Within r²SCAN, a neutral Zn vacancy in SrZn (space group Pnma) (32-atom cell) is found to have a largest displacement of a host atom of 0.178 Å.

Within HSE06, the neutral O interstitial in ordered GeS0.25Te0.75 (space group No. 8) (32-atom supercell) is found to have a largest displacement of a host atom of 0.617 Å.